DFT results

B3LYP predicts that Br6 Ca1 Pb1 Rb2 (space group Fm3̄m, no. 225) has a calculated band gap of 5.0 eV.
HISS gives Mo1 N2 Zn1 (space group P3m1, no. 156) a calculated band gap of 0.0 eV.